Simulation summary

Task: estimate the MACE-MPA-0 (machine-learned potential) result for tetragonal Pb2SnZr3O9 [P4/mmm] (remark: without LO-TO splitting).
Answer: highest-frequency Γ mode without LO–TO splitting 746 cm-1